{"compound": "Pb3S2Se", "space_group": "Cmcm", "method": "HSE06@PBE", "remark": "doubtful: the cells may differ in a second way, such as a distortion that only some of them made, so their differences needn't come from the stated change", "calculated energy gap [eV]": 0.79}
{"compound": "Ru3Mo2", "space_group": "R-3m", "system": "-2% equibiaxial strain in (10-10)", "method": "optB88-vdW", "calculated energy gap [eV]": 0.00}
{"compound": "MoReS4", "system": "sheet", "method": "rSCAN", "calculated energy gap [eV]": 0.00}
{"compound": "cubic perovskite barium titanate", "system": "+1.2% equibiaxial strain in (001)", "method": "GW (G0W0@LDA)", "calculated energy gap [eV]": 2.98, "observed": "unstrained BaTiO3 (Pm-3m): band gap = 3.41 eV (thermal gap from high-temperature equilibrium conductivity (above 600 C), conductivity minimum vs PO2)"}
{"compound": "TaSiGe2", "space_group": "R3m", "method": "PBEsol+SOC", "calculated energy gap [eV]": 0.00}
{"compound": "yttrium hafnate pyrochlore", "system": "uniaxial [001] strain of +2%, laterally clamped", "method": "r2SCAN", "calculated energy gap [eV]": 3.92}
{"compound": "TiPbBa2O6", "space_group": "Pmm2", "system": "under uniaxial strain of -3.6% in the [100] direction", "method": "PBE0", "calculated energy gap [eV]": 2.24}
{"compound": "VTeSe", "system": "sheet, on the lattice of NbTeSe", "method": "PBE", "calculated energy gap [eV]": 0.00}
{"compound": "PbSO4 (lead sulfate)", "space_group": "Pmn21", "system": "at the lattice parameters of CdSO4", "method": "PBEsol", "calculated energy gap [eV]": 3.65}
{"compound": "Al2GaSbAs2", "space_group": "P3m1", "method": "HSE06", "calculated energy gap [eV]": 0.56}
{"compound": "SnS2 (tin disulfide)", "space_group": "Fd-3m", "method": "PBE0@PBE", "calculated energy gap [eV]": 2.67, "observed": "SnS2 (P-3m1): band gap = 2.1 eV (n-type)"}
{"compound": "W2Se3Te", "space_group": "P3m1", "method": "rev-vdW-DF2", "calculated energy gap [eV]": 0.82}